{"compound": "HfGa2", "space_group": "Cmcm", "method": "MACE-MPA-0 (machine-learned potential)", "ΔHf [eV per atom]": -0.41}